Calculated properties

ωB97M-V/SMD//B3LYP-D4 gives the aqueous cleavage of the Zr-O bond of ZrF3-OZr(OH)3 (a cluster model of ZrO2) by HF with H3O⁺ (3 further explicit waters, etchant at 1 mol/L, its parts already together, a path on which the metal first binds the new group) (remark: this method missed its lab check; includes the metal's uptake of water; the metal may hold too few waters; forms with a further bridge, which can be much lower, were left out) a relative free energy of the product complex (PC) at 25 °C, with the sum of the isolated reactants set to zero of -172.7 kJ mol⁻¹. ωB97M-V/SMD//B3LYP-D4 gives the aqueous SiF3-OSi(OH)F2 + HF + H3O⁺ reaction (Si–O cleavage, SiO2 cluster model) (explicit solvation by 3 extra waters, 1 molar etchant in preassociated form, associative channel) (remark: this method missed its lab check) a relative free energy of the product complex (PC) at 25 °C, with the sum of the isolated reactants set to zero of 30.0 kJ mol⁻¹. ωB97M-V/C-PCM//B3LYP-D4 gives the cleavage of the Ge–Ge bond in the Ge cluster model Ge(GeH3)(OH)2-GeH3 by aqueous H2F3⁻ (3 additional explicit water molecules, 1 M etchant, associative mechanism) (remark: this method missed its lab check) a relative free energy of the product complex (PC) at 25 °C, with the sum of the isolated reactants set to zero of 5.3 kJ mol⁻¹. ωB97M-V/SMD//B3LYP-D4 gives the aqueous cleavage of the Si-N bond of Si(OH)3-N(SiH3)2 (a cluster model of silicon nitride) by H2PO4⁻ (3 further explicit waters, etchant at 1 mol/L, associative path) (remark: this method missed its lab check) a relative free energy of the product complex (PC) at 25 °C, with the sum of the isolated reactants set to zero of -16.6 kJ mol⁻¹.